Calculated properties

| compound | space group | case | expt. | functional | remark | electron effective mass [m₀] |
|---|---|---|---|---|---|---|
| BiOBr | Pnma | +1.5% biaxial strain in the (001) plane | - | r²SCAN | - | 0.61 |
| ordered LiCuSe0.5Te0.5 | P4mm | - | - | r²SCAN | - | 0.26 |
| Ba3HfO9Zr2 | Cmmm | - | - | LAK | - | 0.52 |
| BiLiO3 | R-3c | - | - | PBEsol+D3 | - | 0.43 |
| AgCl2Li | R-3m | - | - | GGA-PBEsol | - | 0.37 |
| AlHSnSr | P3m1 | - | - | GGA-PBEsol | - | 0.21 |
| MgZnCl4 | C2/m | +1.6% biaxial strain in the (100) plane | - | PBEsol+D3 | - | 0.40 |
| O6V2Zn | C2 | +2.25% biaxial strain in the (001) plane, other dimensions held | - | r²SCAN | doubtful: the k-points may have missed a band edge, or a crossing of bands | 4.03 |
| tetragonal O3PbTi | - | -2% biaxial strain in the (110) plane | - | mBJ | doubtful | 1.00 |
| Ce2O6Zr | Immm | +0.5% biaxial strain in the (100) plane | - | GGA-PBE | doubtful | 5.19 |
| chalcopyrite AlCuS2 | - | +2% uniaxial strain along [100], other dimensions held | unstrained AlCuS2 (I-42d): electron mass = 0.12 m_e (single crystal, exciton reflectivity analysis) | GGA-PBE | - | 0.21 |
| BaBr2Cl4Cs2Sn | I4/mmm | - | - | GGA-PBEsol | - | 0.49 |
| high tridymite (O2Si) | - | +0.8% biaxial strain in the (10-10) plane | O2Si (amorphous): electron mass = 0.5 m_e (film, tunnelling effective mass, thermally grown thin oxide, Fowler-Nordheim tunnelling) | GGA-PBE | - | 0.57 |
| ordered Hf0.75Zr0.25O2 | P-4m2 | +2% biaxial strain in the (100) plane | - | r²SCAN | doubtful | 1.18 |
| NaPSn | P63mc | +3% biaxial strain in the (10-10) plane | - | GGA-PBE | - | 0.28 |
| AsNaSeTe | P3m1 | - | - | GGA-PBE | - | 0.30 |